Simulation summary

Co6ZrGe6 (P6/mmm), r²SCAN geometry | r2SCAN | mean Fermi velocity 3.76 ×10⁵ m/s